Computed values

Li₂HgGa₂Cl₆ (P-1)
functional: r²SCAN+rVV10
per-atom electron population of the occupied Hg(5d) states: 10
centroid of the occupied Hg 5d PDOS (E_VBM = 0): -4.25 eV
per-atom electron population of the occupied Ga(4s) states: 1.0
centroid of the occupied Ga 4s PDOS (E_VBM = 0): -6.81 eV
per-atom electron population of the occupied Ga(4p) states: 1.5
per-atom electron population of the occupied Cl(3p) states: 5.5

La₆Sb₂PSe₃ (C2/m)
functional: r²SCAN+rVV10
per-atom electron population of the occupied La(5d) states: 2.0
per-atom electron population of the occupied La(4f) states: 0.2
E_F-referenced center of mass of the occupied La 4f partial DOS: -2.20 eV
per-atom electron population of the occupied Sb(5s) states: 1.4
E_F-referenced center of mass of the occupied Sb 5s partial DOS: -9.19 eV
per-atom electron population of the occupied Sb(5p) states: 3.7